Calculated properties

Calculations on CH3C(C)C(C)CH3* → CH3C(C)C(C)CH2* + H* on Al/Ru-terminated RuAl(110) with harmonic transition-state theory on optB88-vdW//rev-vdW-DF2 (remark: the same calculation in rev-vdW-DF2 missed its lab check on barriers) yield a log10 of the forward rate constant in s⁻¹ (200 °C) of 1.5, a log10 of the forward rate constant in s⁻¹ (300 °C) of 3.4, a log10 of the forward rate constant in s⁻¹ (400 °C) of 4.7 and a log10 of the backward rate constant in s⁻¹ (300 °C, per site at unit coverages) of 6.0.
With r2SCAN + T-matrix and Boltzmann transport, we obtain for S on Ge's site in zinc-blende GeSi [F-43m] (ordered model, neutral) (remark: this method missed its lab check; rough, as its electronic state depends on the k-points; the real, disordered material conducts heat much less well; rough, as a distortion around the defect is nearly unstable; sensitive to a small gap between the defect's levels) a lattice thermal conductivity at 300 K (1e17 defects/cm³) of 123 W/(m K), a lattice thermal conductivity at 300 K (1e18 defects/cm³) of 101 W/(m K), a lattice thermal conductivity at 300 K (1e19 defects/cm³) of 60.9 W/(m K) and a lattice thermal conductivity at 300 K (1e20 defects/cm³) of 23.1 W/(m K).
Calculations on Ar at the Σ7 (321)[-111] symmetric tilt grain boundary in bcc Mo (best interstitial site found, one segregated atom per 0.93 nm² of boundary plane) with DFT (r2SCAN) (remark: this method missed its lab check) yield a segregation energy from a substitutional site in bulk Mo (negative if bound) of -1.03 eV.
With RPBE on r2SCAN+rVV10 geometries, we obtain for single Zr atom on free-standing monolayer 1H-MoSe2 with a V_MoSe3 vacancy complex (one Mo and three neighbouring Se, cut from the upper face) (remark: not checked against measurements; leaving the opening costs more) a barrier to pass through the sheet from where it lands (from above) of 1.38 eV and a barrier to pass through the sheet from where it lands (from below) of 1.38 eV.
With r2SCAN+rVV10//rev-vdW-DF2, we obtain for AlH(CH3)2* → AlH(CH3)* + CH3* on the (110) face of RhAl, Al/Rh-terminated, with 3.0 CH2CHCH2 nm⁻² preadsorbed (1.01 nm² of surface per periodic cell) (remark: the same calculation in rev-vdW-DF2 missed its lab check on clean surfaces' barriers; the saddle has no imaginary mode on a rigid slab) an activation barrier from the adsorbed reactant of 0.97 eV, a reverse activation barrier from the separately adsorbed products of 0.86 eV and an energy of the transition state relative to the gas-phase reactant of -1.79 eV.
Calculations on an O atom (neighbours Ga at 1.82 Å (which has 4 O), Zn at 1.92 Å (4 O), Zn at 1.94 Å (5 O); 2.74 Å from the defect) at interstitial H (charge -1; as H on metal; nearest metals Ga at 1.6 Å, Ga at 2.7 Å, Zn at 2.8 Å, Zn at 3.0 Å and Ga at 3.0 Å) in amorphous Ga-Zn-O with Ga:Zn = 2:1 with DFT (r2SCAN) (remark: not checked against measurements; a learned potential made the glass; usually not the lowest form at this charge; includes a lasting rearrangement of the glass; without the cell's charged background, about 0.2 eV higher per unit of positive charge; with the core hole its sign may differ) yield an initial-state O 1s binding-energy shift (relative to its element's mean in the defect-free film) of -0.77 eV and an initial-state O 1s binding-energy shift (relative to the same atom without the defect) of -1.01 eV.
With rev-vdW-DF2 with spin-orbit coupling, we obtain for a parallel bilayer of WSi2N4 in AbBcBbA BcCaCcB stacking (at -2% biaxial strain, sites lettered from the bottom, anions in capitals) (remark: not checked against measurements) a mean electrostatic potential at the upper layer's atoms minus the lower's of 107.7 mV.
Calculations on a Ga atom (bonded to 4 O; 3.60 Å from the defect) at an O vacancy (charge 0; the missing O was bonded to 1 Ga and 3 Zn; nearest metals Zn at 1.7 Å, Zn at 1.7 Å, Zn at 1.9 Å, Ga at 2.1 Å and Ga at 3.3 Å) in non-crystalline In–Ga–Zn oxide with [In]:[Ga]:[Zn] = 1:3:6 with HSE06 on r2SCAN geometries (remark: such values missed their lab check; a learned potential made the glass) yield a quadrupole coupling C_Q of ⁷¹Ga of 9.7 MHz.
Calculations on the reaction O-GaMe2* + Me2NNH2 → O-GaMe(NHNMe2)* + CH4 (co-reactant's ligand exchange; following O-H* + GaMe3 → O-GaMe2* + CH4; the grafted Ga is bonded to one O and one OH of the surface) on α-cristobalite SiO2(101) surface with 4.9 single silanol groups/nm² (calculated in a cell of 1.63 square nanometers) with r2SCAN+rVV10 (remark: not checked against measurements; includes a rearrangement of the surface) yield an adsorption energy before reaction (negative if bound) of -1.29 eV.
With ωB97M-V/SMD//B3LYP-D4, we obtain for the fourth intermediate in the aqueous oxidation of the Ge-Sn bond of GeF3-SnH3 (a cluster model of GeSn) by HO2⁻ (3 further explicit waters, etchant at 1 mol/L, multistep oxidation; at this point: with the bond broken and nothing in its place) an intrinsic atomic orbital charge on the central Ge of 0.99 e and an intrinsic atomic orbital charge on the leaving Sn of 1.05 e.
With r2SCAN+rVV10//rev-vdW-DF2, we obtain for the surface reaction Al(C2H5)2I* → Al(C2H5)I* + C2H5* on θ-phase CuAl2(101) (Al/Cu termination) (remark: this method puts whole depositions too far uphill; a bond is so stretched that an adsorbate may be little more than its pieces) a reaction energy (each species adsorbed separately) of 0.04 eV.
Calculations on an O vacancy holding one H (charge 0; as H on metal; the missing O was bonded to 1 Ga and 3 Zn; nearest metals Zn at 1.7 Å, Zn at 1.9 Å, Ga at 2.1 Å, Zn at 2.2 Å and In at 3.4 Å) in am-InGaZnO4 with HSE06 on r2SCAN geometries (remark: not checked against measurements; a learned potential made the glass; it may ionize in a larger cell; this form is never the stable one in HSE06) yield a standard deviation of the whole ESR pattern from In, Ga and H hyperfine splittings of 22.5 mT, a standard deviation of the whole ESR pattern from In, Ga and H hyperfine splittings (without the nucleus that adds most) of 8.7 mT and a participation ratio of the spin (as a share of a cell of about 170 atoms) of 0.058.
Calculations on the reaction Ge-Se + HF → Ge-F + H-Se of one molecule with one Ge-Se bond in amorphous GeSe2 (at one 2.56 Å bond picked for a low transition state, with the attacked Ge bonded to 2 Se, and the leaving Se to 2 Ge at an angle of 111° to the bond) with r2SCAN+rVV10 (remark: this method missed its lab check on reaction energies; a learned potential made the glass) yield a free energy of reaction (each gas at 1 bar, 25 °C) of 0.12 eV, a free energy of reaction (each gas at 1 bar, 400 °C) of 0.64 eV and a free energy of reaction (each gas at 1 bar, 900 °C) of 1.29 eV.
With optB88-vdW//rev-vdW-DF2, we obtain for H transfer from H2O2* to iPr-amd* to form HiPr-amd* and OOH* on Co(0001) (HiPr-amd: N,N'-diisopropylacetamidine, iPr-amd: N,N'-diisopropylacetamidinate) (remark: the same calculation in rev-vdW-DF2 missed its lab check; the path may rise further; only an estimate, as no saddle converged; a reactant or product has no intact minimum; further bonds break past the saddle) an activation barrier from the separately adsorbed reactants of 0.30 eV.
With r2SCAN-D4//ωB97X-D3(BJ), we obtain for the gas-phase dissociative ionization e⁻ + GaMe3(py) → GaMe2(py)⁺ + CH3 + 2 e⁻ (py: pyridine) (remark: not checked against measurements) a thermochemical threshold energy at 0 K of 7.65 eV.
With r2SCAN+rVV10, we obtain for a C atom (bonded to 3 H and Si; one of 3 alike) of intact adsorbed SiMe3(NMe2) on bare Cu2O(111) surface (areal coverage of 0.81 per square nanometer) (remark: another termination may be more stable; the surface is metastable, as it has a lower form) a bond length C-H of 1.09 Å, a bond length C-Si of 1.86 Å and a height above the adsorbate-free surface's top heavy atom of 2.2 Å.